{"compound": "α-Sr2VO4", "system": "substitutional Lu impurity at the Sr site, 1/10 substitution", "method": "r2SCAN-L", "electronic density of states near the Fermi level (within about 0.4 eV) [states/eV per atom]": 0.250, "spin polarization P close to the Fermi level [%]": 90.46, "net spin magnetic moment per cell [μB]": 5.968, "highest spin moment of any atom [μB]": 1.305}
{"compound": "MnCoZn2", "space_group": "P4mm", "system": "substitutional Cu impurity at the Zn site (next to 4 Co and 8 Zn), 1/16 substitution", "method": "SOGGA", "electronic density of states near the Fermi level (within about 0.4 eV) [states/eV per atom]": 0.778, "spin polarization P close to the Fermi level [%]": -22.32, "net spin magnetic moment per cell [μB]": 5.428, "highest spin moment of any atom [μB]": 2.995}
{"compound": "Ta5Nb6Pd", "space_group": "Immm", "method": "PBEsol", "electronic density of states near the Fermi level (within about 0.4 eV) [states/eV per atom]": 1.009, "Hill-averaged shear modulus G_H [GPa]": 47.22, "polycrystalline Young's modulus (Hill) [GPa]": 131.1, "Voigt-Reuss-Hill Poisson ratio ν_VRH": 0.389, "longitudinal wave speed c_L in a polycrystal [km s⁻¹]": 4.545, "S-wave velocity of the polycrystalline material [km s⁻¹]": 1.940}
{"compound": "Mg4YPt2", "space_group": "P42/mnm", "system": "neutral Pt vacancy defect, calculated in a cell of 28 atoms", "method": "HSE06", "electronic density of states near the Fermi level (within about 0.4 eV) [states/eV per atom]": 0.457}
{"compound": "Ba2Ag4SnGe3", "space_group": "P-4m2", "system": "neutral Ge vacancy (5-fold site), 30-atom cell", "method": "HSE12", "electronic density of states near the Fermi level (within about 0.4 eV) [states/eV per atom]": 0.356}
{"compound": "TaMoS3Se", "space_group": "R3m", "system": "substitutional Br impurity at the Se site, 1/4 substitution", "method": "rVV10", "electronic density of states near the Fermi level (within about 0.4 eV) [states/eV per atom]": 0.454}
{"compound": "ZrNi4P2", "space_group": "P42/mnm", "method": "HSE06", "electronic density of states near the Fermi level (within about 0.4 eV) [states/eV per atom]": 0.497}
{"compound": "SrLaGa2", "space_group": "P-1", "method": "HSE06", "electronic density of states near the Fermi level (within about 0.4 eV) [states/eV per atom]": 0.524}